Formula  Space group  Case  Method  Remark  Result
MnNa2NiO4  No. 10  neutral manganese vacancy, 32-atom supercell  r²SCAN  -  cell spin magnetic moment 13 μ_B; max. atomic spin moment ms 2.852 μ_B
As4GeSnZn2 (100) surface  No. 82  8.6 Å thick film  HSEsol  -  CBM depth below vacuum 4.71 eV
WNi2Cu  P4/mmm  (110) surface, 7.5 Å film  LDA  -  specific surface energy 3.25 J/m2
CdS3Zn2 (11-20) surface  No. 160  7.8 Å thick film  HISS  -  CBM depth below vacuum 3.39 eV
Co5Fe2Ni  No. 139  -  PBEsol  doubtful: two programs disagree under PBEsol  average DOS within approximately ±0.4 eV of the Fermi level 1.105 states/eV per atom; spin polarisation of the electronic states near the Fermi level -39.16 %
CaCsIO6Sr  No. 146  -  HLE16  -  effective mass of electrons 1.64 mₑ
Ag6Au5Cu (001) surface  No. 71  18.1 Å thick film  vdW-DF2  doubtful: it includes the strain energy of another functional's geometry  specific surface energy 0.46 J/m2
HfNZr2  No. 71  neutral interstitial oxygen atom, 36-atom supercell  PBEsol  -  average DOS within approximately ±0.4 eV of the Fermi level 0.569 states/eV per atom
Ag6SbSn  No. 123  magnesium replacing tin, 1 out of 4  r2SCAN+SOC  doubtful: it includes the strain energy of another functional's geometry  substitution energy E_sub -0.49 eV
γ-H4IN  -  two-dimensional (2D) nanosheet, 2-layer slab  HISS  -  calculated Eg^dir 5.541 eV
Ni6BSi2  P31m  neutral Si vacancy, 27-atom cell  r²SCAN  -  average DOS within approximately ±0.4 eV of the Fermi level 0.639 states/eV per atom
Cu2I4Zn (101) surface  No. 121  10.6 Å thick film  PBEsol  -  ionization potential (IP) 5.24 eV